With r2SCAN+rVV10, we obtain for a tetragonal ZnCd4S5(121) slab in I-4, no. 82 (remark: may be polar) a surface energy of 0.80 J/m². Calculations on the (110) surface of Na5GaGe2 in Ibam with r²SCAN yield a surface energy of 0.28 J/m². Calculations on a rhombohedral Ir5Ru4(10-17) slab in R-3m, no. 166 with r²SCAN yield a surface energy of 2.71 J/m². With r2SCAN+rVV10, we obtain for a triclinic Bi4O7(-112) slab in P-1, no. 2 (remark: perhaps lowered by a distortion) a surface energy of 0.83 J/m². With r²SCAN, we obtain for an orthorhombic Fe11ReY(013) slab in Imm2, no. 44 a surface energy of 2.35 J/m². Calculations on a C1b CoMnSb(210) slab with r²SCAN yield a surface energy of 1.50 J/m². With r²SCAN, we obtain for a monoclinic Ti3Sc2Si4(110) slab in P2_1/c, no. 14 a surface energy of 1.97 J/m². Calculations on a columbite-type V2NiO6(011) slab with r2SCAN+U yield a surface energy of 0.83 J/m².